Simulation summary

An O atom (bonded to 3 In and 1 Ga; 2.61 Å from the defect) at interstitial H (charge -1; as a hydroxyl; nearest metals Ga at 2.2 Å, In at 2.6 Å, In at 2.6 Å, Zn at 2.9 Å and In at 3.4 Å) in amorphous InGaZnO4 quenched at 270 K/ps was studied in r2SCAN (remark: such values missed their lab check; a learned potential made the glass; it may ionize in a larger cell; metals trap two of the electrons, and in HSE06 such forms are almost never as stable as charge +1), where its nuclear quadrupole coupling constant C_Q of ¹⁷O equals -1.79 MHz and its electric field gradient asymmetry parameter equals 0.73.